DFT results

Fe substituting for Si in Co2HfSi2 [I4/mmm] (1 in 10) was studied in DFT-PBEsol, where its substitution energy equals 2.25 eV.
Within DFT-r2SCAN, the Pt₅YMg₄ (110) surface [P4/mmm, no. 123] (9.4 Å thick layer) is found to have an electron work function of 4.01 eV.
A neutral He interstitial in Rb2CaCdF6 [Fm-3m] (40-atom cell) was studied in DFT-r2SCAN, where its displacement d_max of the most displaced host atom equals 0.283 Å.
USi2 [I41/amd] was studied in optB86b-vdW, where its electronic density of states near the Fermi level (within about 0.2 eV) equals 1.770 states/eV per atom.
Mn₂SrBaF₁₂ [R3̄m, no. 166] was studied in SOGGA11 (remark: doubtful: it includes the strain energy of another functional's geometry), where its E_mix (ref. SrMnF₆ and BaMnF₆, both R3̄m) equals -2.112 meV per atom.
Within DFT-PBEsol, Ni₉PdMn₂ [P4/mmm, no. 123] is found to have an electronic density of states near the Fermi level (within about 0.4 eV) of 1.314 states/eV per atom, a spin polarisation near the Fermi level of -14.48 %, a polycrystalline shear modulus in the Voigt-Reuss-Hill approximation of 98.36 GPa, a Young's modulus E in the Hill approximation of 254.0 GPa, a C11 of 280.0 GPa and a C12 of 170.1 GPa.
ZnAu₇Sr₂ [P4̄m2, no. 115] was studied in optB88-vdW, where its electronic density of states near the Fermi level (within about 0.4 eV) equals 0.389 states/eV per atom.
Al₂ZnSc₃ [P4/mmm, no. 123] was studied in SevenNet-l3i5 (machine-learned potential) (remark: doubtful: it relaxed to a cell whose proportions differ from the given one's by over 8%), where its E_form equals -0.47 eV per atom.
the Pd₂IrTe₆ (101̄0) surface [P3̄1m, no. 162] (6.2 Å thick layer) was studied in DFT-HSE06, where its electronic density of states near the Fermi level (within about 0.2 eV) equals 0.555 states/eV per atom.
A neutral Mn interstitial (Mnᵢ) in MnCa₅Se₆ [C2/m, no. 12] (relative to the pure elements, supercell of 36 atoms) was studied in DFT-HSE06 (remark: doubtful: it includes the strain energy of another functional's geometry), where its E_f equals 2.73 eV.
Within DFT-r2SCAN, the In₃Se (101̄0) surface [R3̄m, no. 166] (3.4 Å thick layer) (remark: doubtful) is found to have an electron work function of 4.35 eV.
Within optPBE-vdW, Sc6PtP2Se3 [P-1] is found to have an electronic density of states near the Fermi level (within about 0.4 eV) of 0.514 states/eV per atom.
CuBaSO [Pmmm, no. 47] was studied in DFT-PBEsol, where its electronic density of states near the Fermi level (within about 0.4 eV) equals 0.425 states/eV per atom, its E_mix (ref. BaCuO₂ and BaCuS₂, both P4/mmm) equals 209.2 meV per atom, its polycrystalline shear modulus in the Voigt-Reuss-Hill approximation equals 24.60 GPa, its Young's modulus E in the Hill approximation equals 66.35 GPa, its Voigt-Reuss-Hill Poisson ratio ν_VRH equals 0.348 and its polycrystalline longitudinal sound velocity equals 4.494 km s⁻¹.
Within DFT-r2SCAN, a neutral In vacancy (V_In) (14-fold site) in In₆Pd₆Ca [C2/m, no. 12] (26 atoms per supercell) is found to have a mean outward relaxation of the nearest neighbours around the defect of -0.062 Å and a displacement d_max of the most displaced host atom of 0.478 Å.
A P-for-O substitution (P_O) (site 1 of 11) in Magnéli phase Ti₆O₁₁ (on 1 of 22 sublattice sites) was studied in SevenNet-l3i5 (machine-learned potential), where its substitution energy equals 5.67 eV.
A Pd-for-Pt substitution (Pd_Pt) in Al₃NiPt₂ [P4̄m2, no. 115] (on 1 of 8 sublattice sites) was studied in DFT-HSE06 (remark: doubtful: it includes the strain energy of another functional's geometry), where its substitution energy equals 0.78 eV.